First-principles data

- tantalum diarsenide (TaAs2) (space group I4/mmm, tetragonal), (001) face, 8.5 Å film: HSE06 hybrid DFT mean density of states in a window of roughly ±0.2 eV centred on EF 0.442 states/eV per atom
- ScHf3Pt2 (space group Pmc2_1, orthorhombic): DFT (PBEsol) softest optical mode frequency at q = 0 (negative if unstable) 58.88 cm^-1
- Cu2HgGeS3Te (space group Cm, monoclinic), (010) face, 7.9 Å film: HISS+SOC ionization potential 6.47 eV
- Mg5Ni (space group P-62m, hexagonal): sX-LDA mean density of states in a window of roughly ±0.4 eV centred on EF 0.341 states/eV per atom
- RhAsP (space group P21/c): optPBE-vdW (remark: doubtful: it includes the strain energy of another functional's geometry) formation enthalpy -0.53 eV/atom
- Cr4Ni (space group Fmmm, orthorhombic), (010) face, 3.9 Å film: CHGNet 0.3.0 (machine-learned potential) surface formation energy 2.33 J/m2
- Sb2STe2, neutral sulfur monovacancy (3-fold site) in a sheet, 40-atom cell: DFT-LDA (remark: doubtful: the cells may differ in a second way, such as a distortion that only some of them made, so their differences needn't come from the stated change) E_vac − E_CBM 4.59 eV
- Pd4Ag5Sn3 (space group P3m1), In substituting for Sn (next to 6 Ag and 6 Sn), 1 in 12: r2SCAN meta-GGA substitutional energy -0.39 eV
- MoW5Fe2S8 (space group P1): DFT (PBEsol) average volume per atom 16.1 Å3/atom
- ordered Y2OsNiSi0.5Ge3.5 (space group Cm, monoclinic): r2SCAN meta-GGA theoretical density 7.857 g/cm³, avg. NN distance rNN 2.530 Å, lattice constant a 8.246 Å, b-axis length 8.417 Å, cell length c 8.702 Å, angle between the a and c axes of the conventional cell 103.4 °
- FeCoNi2 (space group P-3m1), (11-20) surface, 3.7 Å film: HSE06 hybrid DFT theoretical energy gap 0.00 eV
- MgHf2Zr (space group P4mm, tetragonal), (110) face, 4.4 Å film: r2SCAN meta-GGA surface formation energy 1.52 J/m2